monoclinic TaOI2Br (space group C2/m, #12) by r2SCAN+rVV10 => mean Bader basin volume (Ta) 12.1 Å³, mean Bader basin volume (O) 14.6 Å³, mean Bader basin volume (I) 42.1 Å³, mean Bader basin volume (Br) 35.2 Å³
cubic MgPd2Sn (space group Fm-3m, #225) by r2SCAN => mean Bader basin volume (Mg) 5.5 Å³, mean Bader basin volume (Pd) 21.1 Å³, mean Bader basin volume (Sn) 19.0 Å³
Hf3NbMn4 (space group Pmmm) by r2SCAN => mean Bader basin volume (Hf) 15.7 Å³, mean Bader basin volume (Nb) 17.0 Å³, mean Bader basin volume (Mn) 17.3 Å³
V6W3Ru (space group P21/m) by r2SCAN => mean Bader basin volume (V) 10.6 Å³, mean Bader basin volume (W) 19.0 Å³, mean Bader basin volume (Ru) 19.0 Å³